DFT results

PBEsol run on Sr2ZrBiO6 [P2_1/c], +1.5% strain applied along the [010] axis finished: DOS within ~0.4 eV of EF = 0.209 states/eV per atom, strain energy per atom = 1.558 meV atom⁻¹, σ (uniaxial, tension positive) = 2.484 GPa
WC run on Ba3W2O9 [R-3m] (remark: doubtful: it includes the strain energy of another functional's geometry) finished: formation energy from the elements = -2.74 eV per atom
MACE-MPA-0 (machine-learned potential) run on CsLi3Ta4O12 [Im-3] finished: average volume per atom = 11.9 Å³/atom
SevenNet-0 (machine-learned potential) run on KPbTa2O6 [Fm-3m], +2% uniaxial deformation along [110], cell otherwise fixed finished: strain energy per atom = 4.749 meV atom⁻¹, σ (uniaxial, tension positive) = 5.609 GPa
PBEsol run on Rb2LaYO4 [P2/m], at the lattice parameters of K2LaYO4 finished: theoretical direct band gap = 2.967 eV
SevenNet-0 (machine-learned potential) run on Co5Ru2 [C2/m] finished: average volume per atom = 11.6 Å³/atom
PBEsol run on Sr2RhZn [Amm2] finished: theoretical band gap = 0.00 eV
HSEsol run on Sn3Se4Te2 [P-6m2] finished: theoretical band gap = 0.00 eV
MACE-MPA-0 (machine-learned potential) run on Cu2CrGeSe4 [Pmn21] finished: minimum optical phonon frequency ω_min at the Γ point (imaginary modes negative) = 27.50 cm^-1
PBEsol run on FeCo6Ga3 [P21/m], -1.5% uniaxial strain along [100] finished: a = 6.815 Å, length of lattice vector b = 4.016 Å, c-axis lattice parameter = 8.514 Å, volumetric mass density = 9.201 g/cm^3, average nearest-neighbor distance = 2.406 Å, min. Ga–1NN distance = 2.380 Å
AM05 run on ZrCoSi [Pnma] finished: average volume per atom = 14.3 Å³/atom
PBEsol run on NbPt5Zn2 [I4/mmm], (001) plane strained biaxially by -1% finished: DOS within ~0.2 eV of EF = 0.404 states/eV per atom, strain energy per atom = 2.514 meV atom⁻¹, mean in-plane stress (negative in compression) = -2.854 GPa